{"formula": "Ru(0001) (clean surface)", "case": "reaction Ru(dmbd)(CO)3 → C9H9O3Ru* + H* (by C-H scission; Ru(dmbd)(CO)3 = tricarbonyl(2,3-dimethylbutadiene)ruthenium) at a full inhibitor layer of (dimethylamino)trimethylsilane (bound by SiMe3(NMe2) → SiC5H14N* + ½ H2; 1.9 per nm²), 1.57 nm² cell", "xc": "r2SCAN+rVV10", "remark": "the inhibitors move aside, over an unknown barrier", "transition-state Bader charge of the reacting C atom [e]": -0.17, "transition-state Bader charge of the reacting H atom [e]": -0.08}